DFT results

Within r2SCAN, monoclinic Tl2ZrCl4IBr in #8 is found to have a lattice constant a of 13.17 Å, a lattice constant b of 7.182 Å, a lattice constant c of 7.343 Å, a density of 4.867 g/cm³, a mean distance to the nearest neighbour of 2.727 Å and a β of the conventional cell of 123.5 °.